We ran RPBE on Nb diffusion along the coincidence interface of Rh(111) with Ti-terminated TiN(111) (matched at 16:13 surface cells, rotated by 13.9°, TiN strained by -0.4% and -0.4%) (remark: the same calculation in r2SCAN missed its lab check; an idealized interface) and found that its excess energy of Nb on a substitutional site over the most favorable Nb configuration there is 0.00 eV.
We ran DFT (PBEsol) on diffusion of niobium along the Σ3 (112)[1-10] symmetrical tilt grain boundary in body-centered cubic molybdenum (remark: the same calculation in r2SCAN missed its lab check) and found that its excess energy of Nb on a substitutional site over the most favorable Nb configuration there is 0.00 eV and its E(Nb_Mo + V_Mo pair) − E(most stable Nb state there) is 2.54 eV.